Computed values

According to r²SCAN, a (110)-oriented CoNiBe₂ surface in Fm-3m (non-spin-polarized) has a surface energy γ of 3.00 J/m². According to r²SCAN, from the optical spectrum, Ge₂Se₃ in P-3m1 has a plasma frequency of the conduction electrons of 4.33 eV. According to r²SCAN, a (001)-oriented LaNiN surface in P4₂/mmc (non-spin-polarized) has a surface energy γ of 1.26 J/m². At the r²SCAN level, Zr₄C₃ in C2/c shows a ΔHf of -0.94 eV atom⁻¹. According to r²SCAN+rVV10, SnBNSe in P2₁ has a net magnetic moment μ of 0.00 Bohr magnetons per atom. According to an optimally tuned hybrid (PBE-based), Hg₃BeS₄ in I-42m has a short-range HFX fraction αSR (tuned) of 24.7 % and a second central moment of the Wannier function used in the tuning procedure of 2.39 Å². At the Boltzmann equation in r²SCAN+U level, MgNiO₂ in I4₁/amd (temperature: 300) (remark: without scattering by spins) shows a r2SCAN+U direction-averaged lattice thermal conductivity κL at 300 K of 37.6 W/mK and a lattice thermal conductivity along the least conductive direction at 300 K (BTE, r2SCAN+U) of 35.40 W/mK. At the r²SCAN level, Pd₆Zn₅ in I4/mmm shows a compression modulus of 162 GPa. At the r²SCAN+D4 level, Sb₂Te₂S in R-3m shows a net magnetic moment μ of 0.00 Bohr magnetons per atom. According to Boltzmann equation in r²SCAN, ZnAl₂GeN₄ in I-4 (temperature: 300) has a κl,avg (300 K, phonon BTE, r2SCAN) of 71.46 W/mK, a lattice thermal conductivity along the least conductive direction at 300 K (r2SCAN) of 70.3 W/mK, a lattice thermal conductivity anisotropy ratio κ_max/κ_min at 300 K (BTE, r2SCAN) of 1.05, an average phonon broadening relative to mode frequency at 300 K from the BTE with the r2SCAN functional of 0.39 % and a fraction of the phonon thermal conductivity carried by interband tunneling at 300 K (r2SCAN BTE) of 0.14 %. According to r²SCAN, Na₄Pt₂O in I4/mmm has a net magnetic moment μ of 0.00 Bohr magnetons per atom. At the r²SCAN+rVV10, for the best-conducting or the mean polarisation level, Lu3HfTe4 in Pm-3m (remark: above a zero of ε1 at 2.61 eV that is too damped to count) shows a lowest plasmon excitation energy (polarization-averaged or polarized along the best-conducting direction) of 17.22 eV. According to GW (G0W0 from r²SCAN), SiBC₂ in F-43m has a calculated VBM–CBM gap of 3.45 eV. According to r²SCAN+rVV10, Rh₂AlGe₂ in P3m1 has a ΔHf of -0.56 eV atom⁻¹. At the r²SCAN, at 300 K with vibrations level, HoBO3 in R-3c shows a phonon-corrected volume V at 300 K from the r2SCAN meta-GGA of 11.75 Å³ per atom. According to GGA-PBEsol, a (11-21)-oriented VCoB surface in P-62m has a surface energy γ of 3.19 J/m².